{"compound": "fcc Fe", "space_group": "Fm-3m", "system": "Zn_Fe, 1 in 27", "method": "HISS", "D(E) averaged from about 0.4 eV below to about 0.4 eV above E_F [states/eV per atom]": 0.486, "spin polarisation in the vicinity of the Fermi level [%]": -46.71, "M_tot per cell [μB]": 78.34, "highest spin magnetic moment among all atomic sites [μB]": 3.187}
{"compound": "SrPb2B3P3O15", "space_group": "C2", "method": "DFT-HSE06", "volume [Å³/atom]": 11.9}
{"compound": "Zn2Ga", "space_group": "I4/mmm", "system": "Zn_Ga^0, 27-atom cell", "method": "HSEsol", "D(E) averaged from about 0.4 eV below to about 0.4 eV above E_F [states/eV per atom]": 0.196}
{"compound": "Sc3Pd2", "space_group": "P4/mbm", "method": "MS1", "D(E) averaged from about 0.2 eV below to about 0.2 eV above E_F [states/eV per atom]": 0.859}
{"compound": "Hf3Ta2Ge3", "space_group": "P63/mcm", "method": "DFT-PBEsol", "D(E) averaged from about 0.4 eV below to about 0.4 eV above E_F [states/eV per atom]": 0.560}
{"compound": "CoPdNi4", "space_group": "Cmmm", "method": "DFT-PBEsol", "a [Å]": 3.550, "unit-cell edge length b [Å]": 10.60, "length of lattice vector c [Å]": 3.562, "ρ_calc [g/cm^3]": 9.913, "nearest-neighbor distance averaged over all atoms [Å]": 2.471, "average distance from Pd to its 12 nearest neighbors [Å]": 2.527}
{"compound": "CoNi3", "space_group": "Imm2", "method": "PET-OMat-S (machine-learned potential)", "modulus of rigidity (Hill average) [GPa]": 85.52, "E_VRH [GPa]": 223.7, "Poisson's ratio (Voigt–Reuss–Hill average)": 0.308, "longitudinal sound speed in the polycrystalline material [km/s]": 5.839, "aggregate shear-wave velocity V_S [km/s]": 3.078, "elastic-constant Debye temperature T_D [K]": 463.4}
{"compound": "NiAgCu2 (11-20) surface", "space_group": "R-3m", "system": "3.9 Å film", "method": "DFT-HSE06", "computed band gap [eV]": 0.00}
{"compound": "Mo2C", "space_group": "P-31m", "method": "DFT-r2SCAN", "a [Å]": 5.215, "length of lattice vector c [Å]": 4.754}
{"compound": "BaSn2O3", "space_group": "Cmcm", "method": "DFT-HSE06", "harmonic mean of the directional hole effective masses [m_0]": 0.341}
{"compound": "Ba4AsSe2Cl", "space_group": "P2/m", "system": "Si substituting for As, 1 in 4", "method": "mBEEF", "M_tot per cell [μB]": 1, "highest spin magnetic moment among all atomic sites [μB]": 0.200}
{"compound": "ZrNiBi", "space_group": "Cmcm", "system": "sheet, 1 layer", "method": "r2SCAN+D3(BJ)", "nearest-neighbor distance averaged over all atoms [Å]": 2.607, "out-of-plane distance between the outermost atoms [Å]": 6.784, "a [Å]": 3.232, "unit-cell edge length b [Å]": 4.084}
{"compound": "ordered ZnS0.75Te0.25", "space_group": "P-4m2", "system": "Cd_Zn (next to 4 S), 1 in 16", "method": "DD-RSH-CAM", "computed largest E_g near the Fermi energy [eV]": 2.431, "computed gap between the highest occupied and lowest unoccupied levels [eV]": 2.431}
{"compound": "AgCu", "space_group": "P4/mmm", "method": "DFT-PBEsol", "B_0 [GPa]": 136}
{"compound": "Re3S3Se2Te", "space_group": "Cm", "method": "rev-vdW-DF2", "volume [Å³/atom]": 19.9}
{"compound": "ordered Rb0.5Li0.5Cl (1 0 0) surface", "space_group": "Cmcm", "system": "6.1 Å film", "method": "DFT-PBEsol", "computed band gap [eV]": 4.50}